formula & symmetry & theory & enthalpy of formation [eV atom⁻¹] \\
\hline
orthorhombic SrIrIn & Pnma, no. 62 & r²SCAN+rVV10 & -0.43 \\